DFT results

compound & functional & remark & result \\
\hline
β-(Al$_{x}$Ga$_{1-x}$)$_{2}$O$_{3}$ (x = 0.25)/β-AlGaO$_{3}$ heterojunction, (001) orientation, at the in-plane lattice constant of β-Al$_{0.5}$Ga$_{1.5}$O$_{3}$ & a dielectric-dependent hybrid with spin–orbit coupling & - & electron barrier from the first layer into the second layer 0.512 eV; theoretical bandgap of the first layer 5.55 eV; theoretical bandgap of the second layer 6.19 eV \\
In$_{x}$Ga$_{1-x}$As (x = 0.6875)/In$_{x}$Al$_{1-x}$As (x = 0.3125) heterojunction, (110) orientation, at the in-plane lattice constant of In$_{0.25}$Ga$_{0.75}$As & HSE06 with spin–orbit coupling & - & electron barrier from the first layer into the second layer 0.808 eV; hole barrier from the first layer into the second layer 0.513 eV; theoretical bandgap of the first layer 0.534 eV; theoretical bandgap of the second layer 1.85 eV \\
In$_{0.5}$Al$_{0.3125}$Ga$_{0.1875}$As/In$_{0.3125}$Ga$_{0.6875}$As$_{0.3125}$Sb$_{0.6875}$ heterojunction, (001) orientation, at the in-plane lattice constant of InP & HSE06 with spin–orbit coupling & - & electron barrier from the first layer into the second layer 0.136 eV; hole barrier from the first layer into the second layer -0.904 eV; theoretical bandgap of the first layer 1.11 eV \\
In$_{x}$Ga$_{1-x}$Sb (x = 0.1875)/Al$_{0.8125}$Ga$_{0.1875}$As$_{0.125}$Sb$_{0.875}$ heterojunction, (001) orientation, at the in-plane lattice constant of GaSb & HSE06 with spin–orbit coupling & - & electron barrier from the first layer into the second layer 0.515 eV; hole barrier from the first layer into the second layer 0.485 eV; theoretical bandgap of the first layer 0.425 eV; theoretical bandgap of the second layer 1.43 eV \\
NaNbO$_{3}$/NaSbO$_{3}$ heterojunction, (001) orientation, at the in-plane lattice constant of LSAT & a dielectric-dependent hybrid with spin–orbit coupling & this method failed a lab check: barrier for electrons & electron barrier from the first layer into the second layer -0.586 eV \\
Si$_{1-x}$Ge$_{x}$ (x = 0.21875)/Si$_{0.5}$Ge$_{0.4375}$Sn$_{0.0625}$ heterojunction, (001) orientation, at the in-plane lattice constant of Si$_{0.75}$Ge$_{0.25}$ & HSE06 with spin–orbit coupling & - & electron barrier from the first layer into the second layer 0.108 eV; hole barrier from the first layer into the second layer -0.413 eV; theoretical bandgap of the first layer 1.02 eV; theoretical bandgap of the second layer 0.719 eV \\
GaAs0.25Sb0.75/AlAs on In0.3Ga0.7As(001) & HSE06 with spin–orbit coupling & - & electron barrier from the first layer into the second layer -0.172 eV; hole barrier from the first layer into the second layer 1.28 eV; theoretical bandgap of the first layer 0.696 eV; theoretical bandgap of the second layer 1.81 eV \\
GaAs$_{1-x}$Sb$_{x}$ (x = 0.6875)/In$_{x}$Al$_{1-x}$As (x = 0.25) heterojunction, (001) orientation, at the in-plane lattice constant of In$_{0.25}$Ga$_{0.75}$As & HSE06 with spin–orbit coupling & - & electron barrier from the first layer into the second layer 0.0700 eV; hole barrier from the first layer into the second layer 1.13 eV; theoretical bandgap of the first layer 0.727 eV; theoretical bandgap of the second layer 1.93 eV \\
GaAs/MgS heterojunction, (110) orientation, at the in-plane lattice constant of GaAs & HSE06 with spin–orbit coupling & this method failed a lab check: barrier for electrons & electron barrier from the first layer into the second layer 0.534 eV \\
GaAs$_{1-x}$Sb$_{x}$ (x = 0.5)/Al$_{0.9375}$Ga$_{0.0625}$As$_{0.4375}$Sb$_{0.5625}$ heterojunction, (001) orientation, at the in-plane lattice constant of InP & HSE06 with spin–orbit coupling & - & electron barrier from the first layer into the second layer 0.392 eV; hole barrier from the first layer into the second layer 0.349 eV; theoretical bandgap of the first layer 0.741 eV; theoretical bandgap of the second layer 1.48 eV \\
In$_{0.875}$Ga$_{0.125}$As$_{0.4375}$P$_{0.5625}$/In$_{x}$Al$_{1-x}$As (x = 0.3125) heterojunction, (001) orientation, at the in-plane lattice constant of InP & HSE06 with spin–orbit coupling & - & electron barrier from the first layer into the second layer 0.693 eV; hole barrier from the first layer into the second layer 0.0769 eV; theoretical bandgap of the first layer 0.939 eV; theoretical bandgap of the second layer 1.71 eV \\
Si$_{1-x}$Ge$_{x}$ (x = 0.5)/Ge heterojunction, (001) orientation, at the in-plane lattice constant of Si$_{0.5}$Ge$_{0.5}$ & HSE06 with spin–orbit coupling & - & electron barrier from the first layer into the second layer 0.238 eV; hole barrier from the first layer into the second layer -0.525 eV; theoretical bandgap of the first layer 0.968 eV; theoretical bandgap of the second layer 0.681 eV \\